CaFe2Cl8 (C2/c); r2SCAN+U+rVV10; separation of the two highest valence bands in the VBM spin channel 0.02 eV
monoclinic Rb2CePuS4 (P2/m); r2SCAN+rVV10; separation of the two highest valence bands in the VBM spin channel 2.14 eV; absolute VBM↑–VBM↓ separation 0.54 eV